V_O + F near the interface of m-HfO<sub>2</sub>(001) on amorphous SiO<sub>2</sub>, a-SiO<sub>2</sub> side of interface 1, d = 0.6 Å by r²SCAN (remark: one site in one model; includes a wider rearrangement of the stack; its depth differs with its charge; not checked against measurements) => binding energy (positive if bound) relative to interstitial F 4.7 Å into the amorphous SiO2 (Fermi level at the CBM of monoclinic HfO2) 0.67 eV